DFT results

Q: What does HSE06 on r²SCAN geometries give for an O atom (bonded to 4 Zn; 2.78 Å from the defect) at an O vacancy holding one H (charge -1; as H on metal; the missing O was bonded to 1 In, 1 Ga and 1 Zn; nearest metals Ga at 1.4 Å, In at 1.7 Å, Zn at 2.2 Å, Zn at 3.3 Å and In at 3.5 Å) in amorphous InGaZnO4 (remark: such values missed their lab check; a learned potential made the glass; metals trap two of the electrons, and in HSE06 such forms are almost never as stable as charge +1)?
A: The ¹⁷O C_Q is 2.69 MHz.